Simulation summary

We ran rev-vdW-DF2 on PbSnS₂ (space group Cm) and found that its smallest separation between any lead atom and another atom is 2.940 angstrom.

We ran r2SCAN on ordered PbHf₀.₅Ti₀.₅O₃ (space group Imm2) (remark: doubtful) and found that its smallest separation between any lead atom and another atom is 2.431 angstrom.

When Pb2ZrHfO6 (space group R3m) is calculated with PBE (remark: doubtful), the smallest separation between any lead atom and another atom is 2.459 angstrom.